FeB-type TiSi (space group Pnma), (1 1 0)-oriented surface, 4.7 Å film / vdW-DF-cx (remark: doubtful: it includes the strain energy of another functional's geometry) / specific surface energy 2.2 J m⁻²
trigonal HfZrO (space group P3m1) / vdW-DF2 / theoretical bandgap 0.0 eV
monoclinic Hf2SnS5Se (space group Cm) / HISS / theoretical bandgap 1.7 eV
orthorhombic MgNi6As2P2 (space group Amm2) / PBEsol / cell volume per atom 12 Å^3/atom
TiAl (space group R-3m) / r²SCAN / electronic density of states near the Fermi level (within about 0.2 eV) 1.050 states/eV per atom / average Fermi velocity 3.233 10⁵ m/s
CrRu2Zn (space group P4/mmm) / r²SCAN / formation energy from the elements 0.0 eV per atom
trigonal Zn2SiO4 (space group P-3m1), N_O (4-fold site), 6.25% N / r²SCAN / lattice parameter a 5.950 Å / unit-cell parameter c 4.875 Å / ⟨d_NN⟩ at the dopant site 1.699 Å / relative change in mean atomic volume 0.025 %
B3 AlP / B3LYP+SOC / polycrystalline longitudinal sound velocity 8.256 km s⁻¹ / transverse elastic wave velocity in the polycrystal 4.849 km s⁻¹ / Debye temperature Θ_D from the average sound velocity 580.1 K [experiment: Debye temperature 687 K (300 K)]
TiIrAl2 (space group I-4m2) / r²SCAN / formation energy from the elements -0.7 eV per atom
hexagonal Ca2Zn2SiGe (space group P-6m2), (11-20)-oriented surface, 8.4 Å film / r2SCAN+D3(BJ) / EA 3.3 eV
orthorhombic MgVO3 (space group Cmcm), Ga_Mg, 1 in 6 / PBEsol (remark: doubtful: the moment doesn't fit the electron count, so bands are partly filled on this k-mesh) / M_tot per cell 6.479 μ_B / maximum site-projected spin moment 0.892 μ_B
orthorhombic Sb2OS2 (space group Cmc2_1), (1 1 0)-oriented surface, 3.7 Å film / PBEsol / EA 4.1 eV